First-principles data

Task: estimate the LDA result for AsFCl2 [Cm] (remark: doubtful: it relaxed to a cell whose proportions differ from the given one's by over 8%).
Answer: theoretical minimum direct band gap 3.370 eV

Q: What does LDA give for HfTi2Te6 [P-31m] (P-31m order with 67% unlike pairs)?
A: The density of states within about 0.4 eV of the Fermi energy is 0.513 states/eV per atom.

Q: What does PBEsol give for Zr2WCr2Mo [C2/m]?
A: The density of states within about 0.2 eV of the Fermi energy is 0.597 states/eV per atom.

Q: What does r2SCAN+D3(BJ) give for C6H6N2O2Te [P-1] (-2% biaxial strain in the (001) plane)?
A: The conduction-band effective mass is 2.44 m_0.

Q: What does MACE-MPA-0 (machine-learned potential) give for VFeCoNi [Pmmm]?
A: The mean atomic volume is 11.3 A^3/atom.

Task: estimate the r2SCAN result for PuIr3B2 [P6/mmm].
Answer: enthalpy of formation -0.69 eV/atom

Task: estimate the r2SCAN+rVV10 result for Mn3MoO6 [R-3] (remark: doubtful: the gap is so narrow that the bands may be inverted).
Answer: conduction-band effective mass 0.76 m_0

Q: What does r2SCAN give for TiCoIrAg [P4222] (remark: doubtful)?
A: The enthalpy of formation is -0.14 eV/atom.

Q: What does r2SCAN give for Y4CGa2 [I4/mmm]?
A: The lattice parameter a is 4.885 Å, the unit-cell edge length c is 14.13 Å, the mass per unit volume is 4.995 g/cc and the average nearest-neighbor distance is 2.568 Å.

Q: What does PBEsol give for Mn4Ga [I4/m]?
A: The density of states within about 0.2 eV of the Fermi energy is 1.354 states/eV per atom.

Q: What does HSE06 give for CsRbMnCl4Br2 [I-4m2]?
A: The theoretical electronic band gap is 1.50 eV.

Task: estimate the r2SCAN result for NaLiCuF6 [P-31m].
Answer: density of states within about 0.4 eV of the Fermi energy 0.417 states/eV per atom, spin polarisation near the Fermi level -2.99 % and largest local spin magnetic moment μ_spin 1.079 Bohr magnetons